Simulation summary

Crystal & Space group & Case & Theory & Mean outward shift of the defect site's first shell of neighbours [Å] & Largest shift of a host atom [Å] \\
\hline
Ag$_3$Sc$_4$Zr & P4/mmm, tetragonal & neutral Zr-site vacancy, 32-atom simulation cell & r2SCAN & -0.038 & 0.196 \\